DFT results

Q: What does DFT (LDA) give for SbNbS4 (P3m1)?
A: The density of states within about 0.2 eV of the Fermi level is 0.610 states/eV per atom.